- As substitution for Si at the Si-terminated NiSi2(111) ∥ O-terminated α-quartz SiO2(0001) CSL interface, solute on the most compressed Si site, one per 0.88 nm², 7:4 cell match, 19.1° rotation, SiO2 strain 2.4% and 2.4%: r2SCAN (remark: not checked against measurements; an idealized interface, with no sites tried inside the SiO2; the partner has distorted) segregation energy from a substitutional site in bulk NiSi2 (negative if bound) 2.17 eV
- B substituting for Si at the coincidence interface of Si-terminated NiSi2(111) with N-terminated TiN(111), one solute atom per 0.88 nm², matched at 7:12 surface cells, rotated by 10.9°, TiN strained by -2.8% and -2.8%: r2SCAN (remark: not checked against measurements; an idealized interface, with no sites tried inside the TiN; the solute relaxes over 1 Å off that site) segregation energy from a substitutional site in bulk NiSi2 (negative if bound) (most stable site) -0.98 eV
- Ru-for-Si substitution at the Σ11 (113)[1-10] symmetric tilt grain boundary in cubic fluorite-type NiSi2, one impurity atom per 0.72 nm²: r2SCAN (remark: not checked against measurements) segregation energy from a substitutional site in bulk NiSi2 (negative if bound) (most stable site) -0.81 eV